DFT results

We ran DFT-r2SCAN on Hg2 Pb3 Te5 (space group R3̄m) and found that its atomic volume is 32 A^3/atom.